DFT results

Crystal & Symmetry & Method & Remark & Result \\
\hline
Sc$_2$TiAuN & P4/mmm & DFT-r2SCAN & - & average Bader volume of Sc 10.4 Å³; average Bader volume of Ti 11.4 Å³; average Bader volume of Au 33.8 Å³; average Bader volume of N 12.9 Å³ \\
Rb$_2$BaAcF$_8$ & I$\bar{4}$m2 & DFT-r2SCAN & - & magnetic moment at the F site 0.13 μB \\
Pd$_5$GaBi & P4/mmm & DFT-r2SCAN & metallic, and in good metals electrons carry most of the heat & Pugh's ratio B/G 2.88; longitudinal acoustic velocity 4.28 km/s; transverse sound velocity 2.08 km/s; mean sound velocity v$_m$ 2.34 km/s; Debye temperature 270 K; minimum lattice thermal conductivity 0.71 W/(m·K) \\
NiCm$_2$SnO$_6$ & P2$_1$/c & r2SCAN+U & - & formation enthalpy -2.66 eV/atom \\
KNi(SO4)2 & P-3 & r2SCAN+U & - & effective mass of holes in the a–b plane 3.9 mₑ; m*$_h$,∥c 6.0 mₑ \\
W2Ru3Ga & P4/mmm & DFT-r2SCAN & - & V$_{zz}$(W) 10.3 ×10²¹ V/m²; W quadrupolar asymmetry parameter η$_Q$ 0.00; V$_{zz}$(Ga) -1.70 ×10²¹ V/m²; Ga quadrupolar asymmetry parameter η$_Q$ 0.00; unsigned quadrupole coupling constant (QCC) of Ga 7.02 MHz; highest nuclear quadrupole resonance frequency of gallium 3.51 MHz \\
NaHg$_2$TcO$_4$ & I$\bar{4}$m2 & r2SCAN + spin-orbit coupling & - & r2SCAN E$_g$ w/ SOC 1.75 eV \\
KCrP$_2$S$_7$ & C2 & DFT-r2SCAN & - & elastic stiffness constant C$_{46}$ -0.2 GPa \\